Compound  Symmetry  Functional  Mobility of electrons at 600 K by AMSET [cm²/(V s)]  Seebeck coefficient with 10¹⁹ electrons per cm³ at 600 K by AMSET [μV/K]  Mobility of electrons at 600 K by AMSET along the second-best axis [cm²/(V s)]  Rate at which polar phonons scatter electrons in the pure crystal at 600 K [per ps]  Share of polar phonons in the pure crystal's scattering of electrons at 600 K [%]  Conductivity with 10¹⁹ electrons per cm³ at 600 K by AMSET [S/cm]
Cu₂In₂TeS₃  C2, #5  AMSET without the carriers' screening of phonons (r2SCAN's bands fitted to HSE06's, with spin-orbit coupling)  280  -161  285  35.5  94  303